DFT results

| compound | symmetry | system | theory | result | measured |
|---|---|---|---|---|---|
| Mn2P | P-62m | spins ferromagnetic | DFT-PBEsol | N(E) within ~0.2 eV of EF 0.905 states/eV per atom; spin polarisation in the vicinity of the Fermi level 52.35 %; maximum site-projected spin moment 2.636 Bohr magnetons | Mn2P (hexagonal, P-62m): ordered moment = 0.02 μB (for Mn, 4.2 K, Mn I site) |
| zirconium titanium nitride ZrTi₂N₃ | No. 164 | (0001)-plane biaxial strain: -3% | DFT-PBEsol | theoretical band gap 0.00 eV | - |
| calcium silver gallium antimonide CaAgGaSb₂ | No. 156 | (101̄0) biaxial strain, ε∥ = +1%, ε⊥ = 0 | DFT-PBEsol | avg. NN distance rNN 2.808 Å; minimum distance from Ga to its nearest neighbors 2.691 Å; d_max from Ga to its first coordination shell 2.823 Å | - |
| PbHgS2 | R-3m | - | DFT-r2SCAN | theoretical density 8.261 g/cm^3; avg. NN distance rNN 2.838 Å; a-axis length 4.090 Å; c-axis length 19.64 Å; average of the 6 shortest interatomic distances from the S site 2.875 Å | - |
| Ga₄SSe₂Te | No. 156 | - | PBE+D3(BJ) | average volume per atom 25.1 A^3/atom | - |
| potassium lithium palladium bromide KLiPdBr₄ | No. 47 | - | PBE0@PBE | theoretical lowest direct bandgap 3.005 eV | - |
| Al₂As₃Ga₂P | No. 8 | - | GFN1-xTB (tight binding) | average volume per atom 22.5 A^3/atom | - |
| silver nickel hafnium fluoride AgNiHfF₇ | No. 63 | - | DFT-r2SCAN | maximum site-projected spin moment 1.790 Bohr magnetons | - |
| CNTi₂ | No. 166 | uniaxial strain ε = +2.4% along [11̄00] | DFT-PBE | N(E) within ~0.2 eV of EF 0.343 states/eV per atom; mean carrier speed at the Fermi energy 5.795 10⁵ m/s; ΔE vs. the undeformed cell 7.663 meV atom⁻¹; applied uniaxial stress (σ > 0 for tension) 10.50 GPa | - |
| magnesium cadmium zinc oxide MgCdZnO₃ | No. 4 | (001)-plane biaxial strain: -3% | DFT-r2SCAN | ΔE vs. the undeformed cell 12.64 meV atom⁻¹; half-trace of the in-plane stress tensor (compression negative) -5.206 GPa | - |
| RbKH4N2 | Pm | +1.5% uniaxial strain along [100] | GW (G0W0 from PBEsol) | theoretical band gap 4.53 eV | - |
| yttrium gallium aluminum nitride YGa₂AlN₄ | No. 160 | - | DFT-PBE | formation energy -0.55 eV per atom | - |
| Pt | No. 225 | - | DFT-PBE | compression modulus 252 GPa | bulk modulus = 282.7 GPa (fcc, 298 K, derived from single-crystal elastic constants) |
| AsClCuIn | No. 160 | - | MS2 | theoretical band gap 0.30 eV | - |
| TaNb2TiN4 | R3m | - | DFT-PBE | formation energy -1.16 eV per atom | - |
| tin iron germanide SnFeGe | No. 46 | FM spin arrangement | DFT-PBEsol | formation energy -0.04 eV per atom | - |